DFT results

| Formula | Symmetry | System | Theory | Remark | Result |
|---|---|---|---|---|---|
| tantalum-doped TiO2 (anatase) with titanium vacancies (Ti sites per 12 f.u.: 4 substituted, 1 empty) | - | space group P1, fully optimized lattice, most stable atomic arrangement found, axes referred to ideal anatase with a ≤ b | PBEsol on r2SCAN+rVV10 geometries | not checked against measurements | mean Z*_aa(Ti) 6.43 e; average Ti Born charge Z* parallel to b 5.85 e; site-averaged BEC of Ti along c 5.55 e; mean Z*_aa(Ta) 6.89 e; average Ta Born charge Z* parallel to b 7.97 e; site-averaged BEC of Ta along c 6.25 e |
| acid hydrolysis of the Si–N bond in the silicon nitride cluster model Si(NHSiH3)3-NH2 by H3O⁺ in aqueous solution | - | microsolvated by 3 extra waters, 1 mol/L etchant, associative route | ωB97M-V/SMD//B3LYP-D4 | this method missed its lab check; the change with temperature is unreliable; ωB97M-V's Si-N barriers are far below those from measured etch rates | largest free energy barrier at 80 °C measured from the reactants or any preceding minimum 31.7 kJ mol⁻¹; log10 of the pseudo-first-order Eyring rate constant per bond in s⁻¹ at 80 °C and 1 mol/L etchant 8.2; largest free energy barrier at 160 °C measured from the reactants or any preceding minimum 43.8 kJ mol⁻¹; log10 of the pseudo-first-order Eyring rate constant per bond in s⁻¹ at 160 °C and 1 mol/L etchant 7.7 |
| P42/nmc Hf0.75Zr0.25O2 containing 3.12% uncompensated V_O per O site | - | fully relaxed, single Hf24Zr8O62 SQS | HSE06 on r2SCAN+rVV10 geometries | not checked against measurements | highest occupied energy level vs. that of the polar Pca2_1 polymorph, aligned on the anions 0.41 eV; anion-aligned conduction band edge, with the polar Pca21 phase's conduction band edge as zero -0.07 eV |
| gas-phase reaction AlHCl2 → AlCl + HCl | - | - | PBE0-D3(BJ) | - | magnitude of the imaginary vibrational wavenumber at the saddle point 1043 cm-1; length of the breaking Al-H bond in the transition state 1.706 Å; length of the breaking Al-Cl bond in the transition state 2.482 Å; transition-state Cl–H distance for the bond being formed 1.636 Å |
| polar orthorhombic (Pca21) Hf0.5Zr0.5O2 with Sc on 6.25% of the cation sites, compensating vacancies on 1.56% of the O sites and uncompensated vacancies on 3.12% of the O sites | - | stress-free, one quasi-random Hf15Zr15Sc2O61 cell, uniform polarization reversal with oxygen crossing the cation planes, through Pbcm | DFT-LDA | the same calculation in r2SCAN+rVV10 missed its lab check; real films switch at far lower fields | intrinsic E_c from the steepest slope of the path (forward) 15.2 MV/cm; theoretical intrinsic coercivity from the steepest slope of the polarization-reversal path, backward 14.7 MV/cm |
| amorphous SiO2 with 4.1 OH per nm² | - | bis(ethylcyclopentadienyl)ruthenium adsorbed on a full inhibitor layer of pivalic acid (bound by tBuCOOH + OH* → C5H9O2* + H2O; 2.8 per nm²), less one molecule per cell,, 1.45 nm² cell | HSE06-D3(BJ)//r2SCAN+rVV10 | not checked against measurements; one patch of a glass that a learned potential made; the slab has a lower form | molecular adsorption energy (negative if bound) -1.02 eV |
| gas-phase reaction CH3OH → CH3 + OH | - | - | a collision-limit estimate on ωB97M-V//PBE0-D3(BJ) with Lindemann falloff | not checked against measurements | log10 of the upper limit to the rate constant in s⁻¹ at 300 °C in 100 Pa of N2 -20.1 |
| CH3CH* dissociation to CH3C* + H* at the (111) surface of platinum | - | - | RPBE//rev-vdW-DF2 | - | activation energy from the adsorbed reactant 0.21 eV |
| MoSi2 (molybdenum disilicide) | I4/mmm | Nb replacing Mo at a stacking fault with (110) fault plane, 1/4[1-11] translation across the fault plane | RPBE on r2SCAN geometries | not checked against measurements | E_seg at the site nearest the fault plane, negative for binding -0.003 eV; ΔE_seg (most favorable site near the fault, negative = segregation favored) -0.085 eV |
| bare Co(0001) slab | - | S atom (in C4H4S; bonded to C, and to 2 Co of the surface) of reacted thiophene (rearranged), at a coverage of 1.19/nm² | RPBE ΔSCF on r2SCAN+rVV10 geometries | not checked against measurements; other products may be lower | core-level S 2p3/2 binding-energy shift (relative to S bonded to 2 C in gaseous thiophene, after adding the adsorbate-free surface's work function) -2.70 eV |
| Cl/Ge(100)-(2×1) (atomic adsorption, each dimer precovered with one SH and one H, all SH on one side of the row) | - | surface coverage 0.78 /nm² | RPBE-D3//r2SCAN+rVV10 | not checked against measurements; a self-trapped state could be lower; the gap nearly closes, so it's sensitive to the cell and method | energy of adsorption, negative when adsorption is favorable -1.92 eV; energy of adsorption from half an isolated Cl2 molecule -0.63 eV |
| amorphous InGaZnO4 of low density (4.75 g/cm³) | - | In atom (with a share of the trapped electrons; neighbours O at 2.13, 2.20, 2.25 and 2.26 Å; nearest metal Zn at 2.61 Å; 2.6 Å from the defect) at interstitial H (charge -1; as a hydroxyl; nearest metals Zn at 2.3 Å, Ga at 2.3 Å, In at 2.6 Å, In at 2.8 Å and In at 2.8 Å) | HSE06 on r2SCAN geometries | such values missed their lab check, which had only other elements; a learned potential made the glass; it may ionize in a larger cell; metals trap two of the electrons, and in HSE06 such forms are almost never as stable as charge +1; includes a lasting rearrangement of the glass | quadrupole coupling constant C_Q of ¹¹⁵In -264 MHz; electric field gradient asymmetry parameter 0.57 |